We ran SOGGA11 on NbO in Pm-3m and found that its density of electronic states g(E) within roughly 0.2 eV on either side of the Fermi level is 0.352 states/eV per atom.
When SrMgPtGe2 in I-4m2 is calculated with WC, the density of electronic states g(E) within roughly 0.2 eV on either side of the Fermi level is 0.345 states/eV per atom.
When WRu2Si in P4/mmm is calculated with LDA, the density of electronic states g(E) within roughly 0.2 eV on either side of the Fermi level is 0.569 states/eV per atom, the Fermi velocity averaged over the Fermi surface is 5.375 10⁵ m/s, the G<sub>H</sub> is 156.6 GPa, the E<sub>VRH</sub> is 404.8 GPa, the elastic stiffness coefficient c<sub>11</sub> is 583.5 GPa and the elastic stiffness coefficient c<sub>12</sub> is 147.3 GPa.
We ran rev-vdW-DF2 on Pb<sub>2</sub>Te<sub>3</sub> in R-3m and found that its density of electronic states g(E) within roughly 0.2 eV on either side of the Fermi level is 0.850 states/eV per atom.
When Hf<sub>2</sub>TiSe<sub>3</sub>Te<sub>3</sub> in P3m1 is calculated with N12-SX, the density of electronic states g(E) within roughly 0.2 eV on either side of the Fermi level is 0.150 states/eV per atom.
When TiFe<sub>4</sub>Pd in F-43m is calculated with PBEsol (remark: doubtful), the density of electronic states g(E) within roughly 0.2 eV on either side of the Fermi level is 1.136 states/eV per atom, the near-E<sub>F</sub> spin polarization is -20.29 %, the G<sub>H</sub> is 103.6 GPa, the E<sub>VRH</sub> is 260.4 GPa, the elastic stiffness coefficient c<sub>11</sub> is 282.8 GPa and the elastic stiffness coefficient c<sub>12</sub> is 126.7 GPa.
We ran WC on V<sub>2</sub>Ni<sub>2</sub>PtPd in Pmm2 ((100) in-plane biaxial strain of -0.5%) and found that its density of electronic states g(E) within roughly 0.2 eV on either side of the Fermi level is 0.838 states/eV per atom, its elastic strain energy is 0.829 meV per atom and its mean in-plane stress (negative in compression) is -2.166 GPa.
We ran PBEsol on CaRhSi<sub>5</sub> in P4/mmm (keeping the CaRhAl<sub>5</sub> lattice) and found that its density of electronic states g(E) within roughly 0.2 eV on either side of the Fermi level is 0.315 states/eV per atom.
We ran r2SCAN on MgPd2Ga in P4/mmm and found that its density of electronic states g(E) within roughly 0.2 eV on either side of the Fermi level is 0.392 states/eV per atom and its Fermi velocity averaged over the Fermi surface is 7.286 10⁵ m/s.
When VMo<sub>2</sub>W<sub>3</sub> in P4/mmm (keeping the VNb<sub>2</sub>W<sub>3</sub> lattice) is calculated with HSE06, the density of electronic states g(E) within roughly 0.2 eV on either side of the Fermi level is 0.378 states/eV per atom.
We ran HISS+SOC on LuScZnIn in I4/mmm (-3% biaxial strain in the (110) plane) and found that its density of electronic states g(E) within roughly 0.2 eV on either side of the Fermi level is 0.477 states/eV per atom, its elastic strain energy is 8.597 meV per atom and its mean in-plane stress (negative in compression) is -2.446 GPa.
We ran PBEsol on TaZnAg in P4/nmm and found that its density of electronic states g(E) within roughly 0.2 eV on either side of the Fermi level is 0.584 states/eV per atom, its elastic stiffness coefficient c<sub>11</sub> is 250.1 GPa, its elastic stiffness coefficient c<sub>12</sub> is 99.26 GPa, its elastic stiffness coefficient c<sub>13</sub> is 113.9 GPa, its elastic stiffness coefficient c<sub>33</sub> is 192.4 GPa and its elastic stiffness coefficient c<sub>44</sub> is 65.03 GPa.
When YPd<sub>2</sub>Ge<sub>2</sub> in I4/mmm (ε_[100] = -0.5%, uniaxial) is calculated with r2SCAN, the density of electronic states g(E) within roughly 0.2 eV on either side of the Fermi level is 0.483 states/eV per atom, the elastic strain energy is 0.217 meV per atom and the tension-positive uniaxial stress is -0.531 GPa.
We ran LDA on Pd<sub>3</sub>S<sub>2</sub> in R32 and found that its density of electronic states g(E) within roughly 0.2 eV on either side of the Fermi level is 0.329 states/eV per atom, its directionally averaged bare plasma frequency is 3.149 eV, its ħω_p,ab is 3.083 eV, its Drude plasma energy ħω_p along the c axis is 3.277 eV, its ρ × λ (directional average) is 22.55 10⁻¹⁶ Ω m² and its resistivity–mean free path product in the basal plane is 22.91 10⁻¹⁶ Ω m².
When NaBaTa2O6 in P4/mmm is calculated with PBEsol, the density of electronic states g(E) within roughly 0.2 eV on either side of the Fermi level is 0.166 states/eV per atom, the G<sub>H</sub> is 109.6 GPa, the E<sub>VRH</sub> is 278.1 GPa, the elastic stiffness coefficient c<sub>11</sub> is 341.3 GPa, the elastic stiffness coefficient c<sub>12</sub> is 172.1 GPa and the elastic stiffness coefficient c<sub>13</sub> is 88.48 GPa.
When In2Au2Ag in P-3m1 is calculated with revTPSS, the density of electronic states g(E) within roughly 0.2 eV on either side of the Fermi level is 0.267 states/eV per atom.